Formula	Symmetry	Case	Theory	Remark	Result
orthorhombic CoPd$_{2}$(001) surface	Immm	d$_{slab}$ = 12.1 Å	BLYP	doubtful: it includes the strain energy of another functional's geometry	surface energy σ 1.10 J m-2
Sr3CaPt2Pd	R3m	-	vdW-DF-C09	-	volume per atom 25.8 Å³ per atom
rhombohedral Sc$_{4}$PtCu$_{2}$Al(11$\bar{2}$0) surface	R$\bar{3}$m	d$_{slab}$ = 4.6 Å	HSE06	-	vacuum work function 3.42 eV
orthorhombic WMo(010) surface	Amm2	d$_{slab}$ = 4.4 Å	PBEsol	-	vacuum work function 4.56 eV
monoclinic Al$_{3}$GaTeSeS$_{2}$	Pm	-	LDA	doubtful	effective mass of electrons 0.58 m_0
orthorhombic HfFeP(100) surface	Pnma	d$_{slab}$ = 6.2 Å	SevenNet-l3i5 (machine-learned potential)	-	surface energy σ 1.84 J m-2
orthorhombic Cr$_{5}$Al	Cmmm	-	N12	doubtful	magnetic moment 0.36 Bohr magnetons per atom
hexagonal BaCdOPo(11$\bar{2}$0) surface	P6$_{3}$mc	d$_{slab}$ = 11.1 Å	HSE06	-	VBM depth below vacuum 4.89 eV